[r2SCANh] Hg2SnSiP4 in I-4: εs = 16.3
[r2SCAN+U] magnesium wolframate in C2/m: εs = 8.4 [experiment: MgWO4 (P2/c): static permittivity = 18 (298 K, eps22 component, 5-500 kHz)]
[HSE06] PbTi3O7 in Cm: εs = 43.5
[r2SCAN+rVV10] Rb2AuAs in Cmcm: εs = 10.7
[r2SCANh] SnGeS2 in Pmc21: εs = 19.6
[r2SCANh] CuScS2 in P3m1: εs = 16.2
[r2SCAN+U+rVV10, with HSE06's ε∞] Cu(BF4)F in P21/c: εs = 4.2
[r2SCAN] calcium titanium trioxide in Pca21: εs = 79.2 [experiment: CaTiO3 (perovskite, Pnma): static permittivity = 165 (298 K)]
[r2SCAN+rVV10] CuAlGeSiN4 in Pc: εs = 9.4
[r2SCANh] SrGa2As2O in P63mc: εs = 12.4
[HSE06] Sc(C2H3O3N2)(OH)F in P21: εs = 6.2
[HSE06] BaLaNb2O3N3 in P1: εs = 50.1
[HSE06+D3] SrBi2O4 in R-3m: εs = 10.4
[r2SCANh] KHI2 in Immm: εs = 26.0
[r2SCANh] Na2BiTi2TaO3F12 in Cc: εs = 18.1
[r2SCAN+U] rutile titanium(IV) oxide in P42/mnm: εs = 162.2 [experiment: static permittivity = 114 (rutile, powder state)]